First-principles data

| Formula | Theory | Remark | Reaction energy (each species adsorbed separately) [eV] |
|---|---|---|---|
| *Mo(OH)Cl4 → *MoOCl4 + *H on t-MoSi2(112) (tetragonal phase, Si-terminated) | r2SCAN+rVV10//rev-vdW-DF2 | this method puts whole depositions too far uphill; the surface itself rearranges | 0.09 |